Computed values

formula, space group, system, method, result
wurtzite aluminium nitride, P63mc, "complex formed by hafnium at the aluminum position and lithium at the aluminum position, charge +1, spin 1, about Cs symmetry, nucleus: Al with 4 N at 1.87 to 1.89 Å, 1.89 Å from the atom with the most spin, mean of 2 alike, the lower in isotropic coupling's size of 2 such", HSE06 hybrid DFT, quadrupole coupling eQVzz/h of ²⁷Al 3.90 MHz; field-gradient asymmetry η 0.74; net spin on the atom (in its Voronoi cell) -0.002 electrons; net s spin on the atom (in its PAW sphere) -0.003 electrons; net p spin on the atom (in its PAW sphere) -0.005 electrons; net d spin on the atom (in its PAW sphere) 0.004 electrons
alpha-aluminum(III) oxide, -, "cobalt at the aluminum position, charge -2, spin 1, about C3 symmetry, nucleus: Al with 6 O at 1.80 to 2.08 Å, 2.72 Å from the atom with the most spin, mean of 3 alike", r2SCAN on HSE06 geometries, quadrupole coupling eQVzz/h of ²⁷Al -2.91 MHz; net spin on the atom (in its Voronoi cell) -0.002 electrons
cubic Y2O3, Ia-3, "Al on Y's site next to a vacancy of O, charge +1, spin 1/2, on the Y site with 6 O at a mean 2.28 Å, about C1 symmetry, nucleus: Al with 4 O at 1.83 to 1.88 Å, part of the defect, 3.72 Å from the atom with the most spin", r2SCAN on HSE06 geometries, quadrupole coupling eQVzz/h of ²⁷Al 3.43 MHz; net spin on the atom (in its Voronoi cell) 0.024 electrons
sinoite (disilicon dinitride oxide), -, "complex formed by aluminum at the silicon position and aluminum at the silicon position, charge -1, spin 1/2, about C1 symmetry, nucleus: Al with 1 O at 1.70 Å and 3 N at 1.81 to 1.88 Å, part of the defect, 1.88 Å from the atom with the most spin", DD-PBE0 on HSE06 geometries, quadrupole coupling eQVzz/h of ²⁷Al 9.35 MHz; net spin on the atom (in its Voronoi cell) -0.001 electrons